[PBEsol (partly with r²SCAN force constants) + T-matrix and Boltzmann transport] 4H-SiC (P63mc), Mg on C's site, 4H polytype, quasi-cubic (k) C site, neutral, Mg relaxed off the site, like an interstitial beside a vacancy, 1e20 defects/cm³ (remark: the same calculation in r2SCAN missed its lab check; from a small supercell, whose images affect the defect strongly): mean phonon-defect scattering rate τ⁻¹ at a frequency of 2 THz = 0.95 ns⁻¹, mean phonon-defect scattering rate τ⁻¹ at a frequency of 3 THz = 6.6 ns⁻¹, mean phonon-defect scattering rate τ⁻¹ at a frequency of 4 THz = 39 ns⁻¹, mean phonon-defect scattering rate τ⁻¹ at a frequency of 6 THz = 220 ns⁻¹, mean phonon-defect scattering rate τ⁻¹ at a frequency of 8 THz = 210 ns⁻¹, mean phonon-defect scattering rate τ⁻¹ at a frequency of 12 THz = 220 ns⁻¹